DFT-r2SCAN predicts that ordered GeS₀.₂₅Se₀.₇₅ in P1̄ (remark: doubtful: it includes the strain energy of another functional's geometry) has a relative energy vs. Pm ordering of -0.673 meV atom⁻¹.

DFT-PBE predicts that GaAlN2 in R3m (R3m order with 50% unlike pairs) has a relative energy vs. Pm ordering of 0.953 meV atom⁻¹.

DFT-HSE06 gives GaAl3N4 in Cm (Cm order with 46% unlike pairs) (remark: doubtful: it includes the strain energy of another functional's geometry) a relative energy vs. Pm ordering of -0.831 meV atom⁻¹.

DFT-PBEsol predicts that ordered Mg₀.₂₅Cd₀.₇₅Te in P1 (ordered Cm structure with 42% unlike-atom pairs) has a relative energy vs. Pm ordering of -0.025 meV atom⁻¹.

DFT-HSE06 predicts that SnGe3Se4 in Cc (remark: doubtful: it includes the strain energy of another functional's geometry) has a relative energy vs. Pm ordering of -3.151 meV atom⁻¹.

PET-OMat-S+D3(BJ) (machine-learned potential) predicts that ordered InSe₀.₅S₀.₅ in Amm2 has a relative energy vs. Pm ordering of 2.939 meV atom⁻¹.

PBE+D3(BJ) gives Bi3 Sb1 Te6 in C2/m a relative energy vs. Pm ordering of -0.476 meV atom⁻¹.

DFT-HSE06 predicts that Al2 In1 N4 Sc1 in P1 (ordered P1 structure with 67% unlike-atom pairs) (remark: doubtful: it includes the strain energy of another functional's geometry) has a relative energy vs. Pm ordering of -6.456 meV atom⁻¹.